Calculated properties

double perovskite strontium aluminum tantalate by PBEsol -> E_form -3.18 eV atom⁻¹
monoclinic Si₄Se₅SO₂ [C2, #5] by PBEsol -> E_form -0.96 eV atom⁻¹
orthorhombic Rh₆Cu₃SnSi₂ [Immm, #71] by PET-OMat-S (machine-learned potential) -> E_form -0.46 eV atom⁻¹
rhombohedral InGa₃TlSb₅ [R3m, #160] by WC (remark: doubtful: it includes the strain energy of another functional's geometry) -> E_form -0.02 eV atom⁻¹